DFT results

tetragonal (P42/nmc) Hf0.5Zr0.5O2 with Ga on 6.25% of the cation sites and compensating vacancies on 1.56% of the O sites, clamped to the polar phase's (111) plane at -3% biaxial strain, in its own lowest orientation, one quasi-random Hf15Zr15Ga2O63 cell by HSE06 on r2SCAN+rVV10 geometries (remark: not checked against measurements; the tetragonal cell is distorted, and is tetragonal only on average) => calculated band gap (counting any defect levels) 5.7 eV
m-zirconia, (F_O–Va_O) defect complex, in its lowest form at each charge by r²SCAN (remark: its two charges lie on unlike sites or axes; not checked against measurements) => transition level above valence band (+1/0) 3.88 eV, pressure coefficient of the transition level's height above the valence band (+1/0) 10 meV/GPa, pressure coefficient of the transition level's depth below the conduction band (+1/0) -9 meV/GPa
wurtzite GaN with substitutional Zn (2.08% of cations) and substitutional O (2.08% of anions), stress-free, one quasi-random Ga47ZnN47O cell by r2SCAN+rVV10 => effective coordination number of Ga 4.0, mean bond length of Ga 1.943 Å, effective coordination number of Zn 3.8, mean bond length of Zn 2.005 Å, effective coordination number of N 4.0, mean bond length of N 1.943 Å
InGaZnO4 with an amorphous structure, O atom (bonded to 2 In and 2 Zn at 2.02 to 2.16 Å), defect-free, quenched sample 4 by r²SCAN (remark: such values missed their lab check; a learned potential made the glass; the sign means little, as η is near 1) => quadrupole coupling C_Q of ¹⁷O 1.70 MHz, field-gradient asymmetry η 0.92
β-gallium oxide, C_i, in the lowest form on its migration path by HSE06 (remark: not checked against measurements) => lowest principal value of the elastic dipole (positive if it expands the crystal) (charge 0) 9.4 eV, middle principal value of the elastic dipole (positive if it expands the crystal) (charge 0) 13.3 eV, highest principal value of the elastic dipole (positive if it expands the crystal) (charge 0) 23.7 eV
a 4-layer stack of WS2 in AbA BaB AcA CaC stacking, sites lettered from the bottom, anions in capitals by rev-vdW-DF2 with spin-orbit coupling (remark: not checked against measurements) => share of the conduction band minimum on layer 1 from the bottom 12 %, share of the conduction band minimum on layer 2 from the bottom 52 %, share of the conduction band minimum on layer 3 from the bottom 30 %, share of the conduction band minimum on layer 4 from the bottom 6 %
the gas-phase dissociative electron attachment e⁻ + AlMe2(SiH3) → AlMe2 + SiH3⁻ by CCSD(T)//ωB97X-D3(BJ) (remark: not checked against measurements) => thermochemical threshold energy at 0 K 1.67 eV
gaseous tetramethoxozirconium (Zr(OMe)4), C atom (bonded to 3 H and O; one of 4 alike), isolated molecule by r2SCAN ΔSCF on r2SCAN+rVV10 geometries (remark: its lab check passed, but lacked some of these elements) => core-level C 1s binding energy (from the vacuum level, calibrated to one measured line) 291.90 eV, core-level C 1s binding-energy shift (relative to C bonded to 4 H in gaseous CH4) 1.06 eV, initial-state part of the C 1s shift (relative to C bonded to 4 H in gaseous CH4) 1.61 eV, final-state (screening) part of the C 1s shift (relative to C bonded to 4 H in gaseous CH4) -0.55 eV
N substituting for one Co atom at a depth of 4.3 Å in Co/Si-terminated CoSi(100), N relaxes off the site by RPBE on rescaled rev-vdW-DF2 geometries (remark: the same calculation in rev-vdW-DF2 missed its lab check on pure metals; the clean slab may be magnetic) => substitution energy (N taken from gaseous NH3 minus 3/2 H2, Co returned to ferromagnetic solid Co) 4.34 eV
gas-phase reaction BCl2(OMe) → BCl2 + OMe by a collision-limit estimate on ωB97M-V//PBE0-D3(BJ) (remark: not checked against measurements) => log10 of an upper bound on the high-pressure rate constant in s⁻¹ (200 °C) -43.9, log10 of an upper bound on the high-pressure rate constant in s⁻¹ (300 °C) -33.0, log10 of an upper bound on the high-pressure rate constant in s⁻¹ (400 °C) -25.3
gaseous As(tBu)Cl2, name: (tert-butyl)dichloroarsine by ωB97M-V//ωB97X-D3(BJ) => As 4p share of the extra electron's orbital in the relaxed anion 72 %, Cl 3p share of the extra electron's orbital in the relaxed anion 22 %, root-mean-square radius of the extra electron's orbital in the relaxed anion 1.9 Å
amorphous phase of In-Ga-Zn-O with 1:1:4 cation stoichiometry, Zn atom (bonded to 4 O; 3.56 Å from the defect) at an O vacancy holding one H (charge -1; as H on metal; the missing O was bonded to 1 Ga and 2 Zn; nearest metals Zn at 1.6 Å, Zn at 1.7 Å, Zn at 2.1 Å, Zn at 2.2 Å and Zn at 3.3 Å) by r²SCAN (remark: not checked against measurements; a learned potential made the glass; it may ionize in a larger cell; metals trap two of the electrons, and in HSE06 such forms are almost never as stable as charge +1; includes a lasting rearrangement of the glass; without the cell's charged background, about 0.2 eV higher per unit of positive charge; with the core hole its sign may differ) => initial-state Zn 1s binding-energy shift (relative to its element's mean in the defect-free film) 0.16 eV, initial-state Zn 1s binding-energy shift (relative to the same atom without the defect) -0.12 eV